Simulation summary

low-density amorphous InGaZnO$_{4}$ (4.75 g/cm³), O atom (bonded to 1 In and 2 Ga; 2.50 Å from the defect) at an O vacancy holding one H (charge -1; as H on metal; the missing O was bonded to 1 In, 2 Ga and 1 Zn; nearest metals Ga at 1.9 Å, Ga at 2.2 Å, In at 2.3 Å, Ga at 2.9 Å and Zn at 3.0 Å) by r2SCAN (remark: such values missed their lab check; a learned potential made the glass; metals trap two of the electrons, and in HSE06 such forms are almost never as stable as charge +1) -> ¹⁷O quadrupole coupling C_Q (eQV_zz/h) 5.44 MHz, asymmetry η$_{Q}$ of the quadrupole coupling tensor 0.40